| Crystal | Symmetry | Functional | Result |
|---|---|---|---|
| EuVO3Cl | P21/c | r2SCAN | μ_Eu 6.43 Bohr magnetons; μ_V 0.33 Bohr magnetons |
| Eu2MnO7Sb | Imma | r²SCAN+U | μ_Mn 3.25 Bohr magnetons |